{"formula": "Ni1 Si1 W1", "case": "slab model of the (001) surface, thickness ≈ 10 Å, indices referred to the ordered cell, Co substituted for the outermost W", "xc": "HSEsol", "remark": "doubtful", "vacuum work function [eV]": 4.77}